Computed values

We ran r²SCAN with HSE06 band edges on the germanium self-interstitial in orthorhombic MgGeN2 (at the chemical potential limit most favorable to the defect) and found that its formation energy (E_F = E_g/2) is 6.29 eV.
When lanthanum substituting for strontium in Sr3TeS2 (space group Immm) (site multiplicity 4, Wyckoff letter i, coordinates 0, 0, 0.32) is calculated with r²SCAN+rVV10 with HSE06 band edges, the unpaired electron number in the q = +1 state is 0.00 and the unpaired electron number in the q = 0 state is 1.
We ran HSE06 on the (001) surface of MgHg4S5 (space group I-4m2) (ending in half a plane of Hg over S and Mg, from the bulk band edges) and found that its electron affinity is 5.13 eV.
We ran r²SCAN+rVV10 with HSE06 band edges on a selenium vacancy defect in WMoSe4 (space group P-6m2) (2g site at (0, 0, 0.37), under growth conditions most favorable to the defect) and found that its formation energy (E_F = E_g/2) is 2.16 eV.